DFT results

Task: estimate the WC result for SiGe₂N₄ [I4̄2d, tetragonal] (remark: doubtful: it includes the strain energy of another functional's geometry).
Answer: formation energy referenced to the I4̄3d phases of Si₃N₄ and Ge₃N₄ -4.462 meV atom⁻¹